Computed values

Formula; Symmetry; Case; Functional; Remark; Result
ZnSi2O5; Cmcm; (001) surface, 14.6 Å film; HSE; -; electron affinity 3.6 eV
Pt2S3Se; P2/m; sheet, 2 layers; rVV10; -; electron affinity 5.0 eV
Sn3Pd2RhYLa2; -; (010)-oriented film, ~13 Å thick ({10-10} of the parent hexagonal lattice); HISS; -; electronic DOS in a window of about ±0.2 eV centered on the Fermi energy 0.337 states/eV per atom
ordered Cu2MgSi0.5Ge0.5Se3.5S0.5; Pm; -; HSE; -; mixing energy relative to Cu4Mg2SiGeS8 and Cu4Mg2SiGeSe8 in the Amm2 structure 0.838 meV atom⁻¹
BeCu2Cl4; I-42m; neutral Cu interstitial, 35-atom cell; evGW@r²SCAN; doubtful; theoretical largest eigenvalue gap in the neighborhood of the Fermi level 2.147 eV
ordered Cs1.5Na1.5As; R-3m; neutral Cs vacancy (13-fold site), supercell size: 32 atoms, reference: pure elements; r²SCAN+D3(BJ); -; E_form 1.7 eV
AlV3Zr2; R-3m; -; r²SCAN+SOC; -; electronic DOS in a window of about ±0.4 eV centered on the Fermi energy 1.484 states/eV per atom
ordered Ca3Si0.5Ge0.5O; Fm-3m; -; HSE; -; harmonic average of the effective mass of holes over crystal directions 0.097 m₀
M'-YTaO4; P2/c; Fe substituting for Ta, 1 in 4; HSE; -; ΔE_sub 8.4 eV
(100) neptunium surface; P4/nmm; 11.4 Å thick film; r²SCAN+SOC; -; vacuum work function 3.6 eV
SrAl; Cmcm; neutral Al vacancy (4-fold site), 32-atom cell, Al-rich; HSE; doubtful: it includes the strain energy of another functional's geometry; E_form 1.1 eV
ordered LaCoGe0.5Si0.5; P4mm; -; r²SCAN; -; "transverse wave speed cT in a polycrystalline solid 2.155 km/s; elastic Debye temperature θD 260.7 K"
IrRh2; -; (001) film, about 11 Å thick, with Cu for the outermost Ir; r²SCAN; -; electronic DOS in a window of about ±0.2 eV centered on the Fermi energy 1.294 states/eV per atom
Fe2BaH6; P6/mmm; -; r²SCAN+rVV10; -; total magnetic moment per atom 0.6 Bohr magnetons per atom
ordered In0.125Al0.875P0.375As0.625; Cm; neutral P vacancy (next to 2 Al and 2 In), 48-atom supercell; SOGGA; doubtful; "net magnetic moment of the simulation cell (spin only) 0.256 μ_B; largest atomic spin magnetic moment 0.031 μ_B"
AlPt4Sr2Ge3; P-4m2; -; r²SCAN; -; electronic DOS in a window of about ±0.4 eV centered on the Fermi energy 0.501 states/eV per atom